First-principles data

formula; symmetry; theory; result
trigonal CsNaPuF6; P-31c, trigonal; r²SCAN+U; "mean net atomic charge of Cs from Bader analysis 0.95 e; mean net atomic charge of Na from Bader analysis 0.91 e; mean net atomic charge of Pu from Bader analysis 2.72 e; mean net atomic charge of F from Bader analysis -0.76 e"
trigonal Gd2H2ICl3; P3m1, trigonal; r²SCAN+rVV10; "mean net atomic charge of Gd from Bader analysis 1.95 e; mean net atomic charge of H from Bader analysis -0.60 e; mean net atomic charge of I from Bader analysis -0.56 e; mean net atomic charge of Cl from Bader analysis -0.71 e"
rhombohedral AcSI; R-3m, rhombohedral; r²SCAN+rVV10; "mean net atomic charge of Ac from Bader analysis 2.08 e; mean net atomic charge of S from Bader analysis -1.37 e; mean net atomic charge of I from Bader analysis -0.72 e"
Ruddlesden-Popper K3Cu2F7; -; r²SCAN+U; "mean net atomic charge of K from Bader analysis 0.89 e; mean net atomic charge of Cu from Bader analysis 1.44 e; mean net atomic charge of F from Bader analysis -0.80 e"
monoclinic Ca4PdIn; C2/c, monoclinic; DFT (r2SCAN); "mean net atomic charge of Ca from Bader analysis 1.21 e; mean net atomic charge of Pd from Bader analysis -2.03 e; mean net atomic charge of In from Bader analysis -2.80 e"
tetragonal Cs4Au2Te; I-42d, tetragonal; DFT (r2SCAN); "mean net atomic charge of Cs from Bader analysis 0.76 e; mean net atomic charge of Au from Bader analysis -0.81 e; mean net atomic charge of Te from Bader analysis -1.41 e"
tetragonal K4MgH6; P4/mnc, tetragonal; DFT (r2SCAN); "mean net atomic charge of K from Bader analysis 0.80 e; mean net atomic charge of Mg from Bader analysis 1.64 e; mean net atomic charge of H from Bader analysis -0.80 e"
La3AlTiSe7; P63; r²SCAN+rVV10; "mean net atomic charge of La from Bader analysis 1.84 e; mean net atomic charge of Al from Bader analysis 2.24 e; mean net atomic charge of Ti from Bader analysis 1.36 e; mean net atomic charge of Se from Bader analysis -1.30 e"
monoclinic YAuSnTe3; P21/m, monoclinic; r²SCAN+rVV10; "mean net atomic charge of Y from Bader analysis 1.83 e; mean net atomic charge of Au from Bader analysis -0.38 e; mean net atomic charge of Sn from Bader analysis 0.78 e; mean net atomic charge of Te from Bader analysis -0.74 e"
monoclinic CoInTiS3; P21/m, monoclinic; DFT (r2SCAN); "mean net atomic charge of Co from Bader analysis 0.62 e; mean net atomic charge of In from Bader analysis 0.70 e; mean net atomic charge of Ti from Bader analysis 1.77 e; mean net atomic charge of S from Bader analysis -1.03 e"
rhombohedral Sn3TeS8; R-3m, rhombohedral; r²SCAN+rVV10; "mean net atomic charge of Sn from Bader analysis 1.68 e; mean net atomic charge of Te from Bader analysis 1.27 e; mean net atomic charge of S from Bader analysis -0.79 e"
triclinic C9H6N2O5; P-1, triclinic; r²SCAN+rVV10; "mean net atomic charge of C from Bader analysis 0.79 e; mean net atomic charge of H from Bader analysis 0.25 e; mean net atomic charge of O from Bader analysis -1.18 e; mean net atomic charge of N from Bader analysis -1.33 e"
monoclinic Sr2CaMnO6; Pm, monoclinic; r²SCAN+U; "mean net atomic charge of Sr from Bader analysis 1.62 e; mean net atomic charge of Ca from Bader analysis 1.54 e; mean net atomic charge of Mn from Bader analysis 2.01 e; mean net atomic charge of O from Bader analysis -1.13 e"
fergusonite gadolinium niobate; -; DFT (r2SCAN); "mean net atomic charge of Gd from Bader analysis 2.24 e; mean net atomic charge of Nb from Bader analysis 2.79 e; mean net atomic charge of O from Bader analysis -1.26 e"
rhombohedral Ca8LaPt6; R-3, rhombohedral; DFT (r2SCAN); "mean net atomic charge of Ca from Bader analysis 1.32 e; mean net atomic charge of La from Bader analysis 1.42 e; mean net atomic charge of Pt from Bader analysis -2.00 e"
rhombohedral KAcTeSe; R3m, rhombohedral; r²SCAN+rVV10; "mean net atomic charge of K from Bader analysis 0.80 e; mean net atomic charge of Ac from Bader analysis 1.96 e; mean net atomic charge of Te from Bader analysis -1.35 e; mean net atomic charge of Se from Bader analysis -1.41 e"